Simulation summary

BaS(100)/hexagonal BN(0001) by r²SCAN+rVV10 -> separation work 0.332 J m⁻², shortest film–substrate distance 3.49 Å, interface dipole potential 0.222 eV
BiNbO$_{4}$(010)/ferroelectric orthorhombic ZrO$_{2}$(210) by r²SCAN+rVV10 -> separation work 1.30 J m⁻², shortest film–substrate distance 2.05 Å, interface dipole potential -1.21 eV